DFT results

Q: What does HSE06 give for the (11-20) surface of Mg4PtPdGe2 (P-6m2, hexagonal) (6.6 Å film)?
A: The near-Fermi-level density of states (DOS, window half-width ≈ 0.2 eV) is 0.375 states/eV per atom.

Q: What does HSE06 give for AgMnSe2 (R3m) (remark: not the ground state)?
A: The near-Fermi-level density of states (DOS, window half-width ≈ 0.2 eV) is 0.284 states/eV per atom, the near-E_F spin polarization is 99.98 % and the maximum local spin moment is 4.171 μB.

Task: estimate the PBEsol result for the (100) surface of RuRhNi2 (I-4m2, tetragonal) (3.6 Å film).
Answer: near-Fermi-level density of states (DOS, window half-width ≈ 0.2 eV) 1.861 states/eV per atom

Task: estimate the HSE06 result for the (110) surface of MoP (I41md) (7.9 Å film).
Answer: near-Fermi-level density of states (DOS, window half-width ≈ 0.2 eV) 0.521 states/eV per atom

Q: What does r²SCAN give for the (001) surface of W3GaAl3Ge2 (C2, monoclinic) (13.3 Å film)?
A: The near-Fermi-level density of states (DOS, window half-width ≈ 0.2 eV) is 0.406 states/eV per atom.

Q: What does MS-B86bl give for Sr2Ag2In (C2/c)?
A: The near-Fermi-level density of states (DOS, window half-width ≈ 0.2 eV) is 0.612 states/eV per atom.

Q: What does PBEsol give for the (11-20) surface of WCo (R-3m, rhombohedral) (4.0 Å film)?
A: The near-Fermi-level density of states (DOS, window half-width ≈ 0.2 eV) is 1.257 states/eV per atom, the near-E_F spin polarization is -29.05 % and the maximum local spin moment is 0.907 μB.

Q: What does SCAN+rVV10 give for a (001) film of Fe4Zn3 (about 10 Å thick ({100} on the underlying cubic axes), with Hg for the outermost Zn)?
A: The near-Fermi-level density of states (DOS, window half-width ≈ 0.2 eV) is 0.584 states/eV per atom, the near-E_F spin polarization is -36.87 % and the maximum local spin moment is 2.782 μB.

Task: estimate the r²SCAN result for the (10-10) surface of Sc3Pt2Sn3 (P-62m) (19.3 Å film).
Answer: near-Fermi-level density of states (DOS, window half-width ≈ 0.2 eV) 0.459 states/eV per atom

Q: What does r²SCAN give for the (110) surface of Fe4Rh5Zn (P4/mmm, tetragonal) (8.4 Å film)?
A: The near-Fermi-level density of states (DOS, window half-width ≈ 0.2 eV) is 0.437 states/eV per atom, the near-E_F spin polarization is -43.65 % and the maximum local spin moment is 3.488 μB.

Task: estimate the rMS-RPBEl result for the (10-10) surface of Ag5Se (P-62m, hexagonal) (4.4 Å film).
Answer: near-Fermi-level density of states (DOS, window half-width ≈ 0.2 eV) 0.400 states/eV per atom

Q: What does rev-vdW-DF2 give for CoNiCu (P4/nmm, tetragonal)?
A: The near-Fermi-level density of states (DOS, window half-width ≈ 0.2 eV) is 0.898 states/eV per atom, the near-E_F spin polarization is -61.75 % and the maximum local spin moment is 1.578 μB.

Task: estimate the r²SCAN result for the (11-20) surface of Ti4AlSnC2 (P-6m2, hexagonal) (6.2 Å film).
Answer: near-Fermi-level density of states (DOS, window half-width ≈ 0.2 eV) 0.717 states/eV per atom

Q: What does PBEsol give for GdScSb (P4/nmm)?
A: The near-Fermi-level density of states (DOS, window half-width ≈ 0.2 eV) is 0.895 states/eV per atom, the near-E_F spin polarization is -36.81 % and the maximum local spin moment is 6.885 μB.

Q: What does MS1 give for the (010) surface of SrPd2Bi (Pna2_1, orthorhombic) (9.7 Å film)?
A: The near-Fermi-level density of states (DOS, window half-width ≈ 0.2 eV) is 0.511 states/eV per atom.

Task: estimate the optB88-vdW result for NbPtS2Se2 (Pm, monoclinic).
Answer: near-Fermi-level density of states (DOS, window half-width ≈ 0.2 eV) 0.530 states/eV per atom